Computed values

1T-HfTe$_2$, Sr substitutional on Hf, 1 in 9 / r2SCAN+D3(BJ) / density of states within about 0.4 eV of the Fermi level: 0.273 states/eV per atom
TiRh2Al [I4/mmm] / DFT-r2SCAN / lattice constant a: 4.133 Å / lattice constant c: 6.569 Å
TaFe$_4$Au [F-43m], neutral Ta vacancy, 24-atom cell / DFT-r2SCAN / mean outward shift of the defect site's first shell of neighbours: -0.013 Å / largest shift of a host atom: 0.063 Å
SnSTe [Imma], (110) surface, 8.3 Å film / DFT-PBEsol / electron affinity: 5.19 eV
BaSr$_2$CaS$_4$ [Cmmm] / PET-OMat-S (machine-learned potential) / energy of formation: -2.11 eV/atom
CaCoPdGe2 [I-4m2], neutral Ge-on-Pd antisite, 25-atom cell / PBEsol+DMFT / largest lasting moment of a d shell in the paramagnet: 0.435 μB / largest instantaneous moment of a d shell: 1.448 μB
ScZr$_5$Ru$_4$ [P4/mmm] / DFT-PBEsol / volume: 17.9 Å³/atom
Li$_2$BaAs$_2$(100) slab [I4/mmm], 11.2 Å film / HSE03 / calculated band gap: 0.63 eV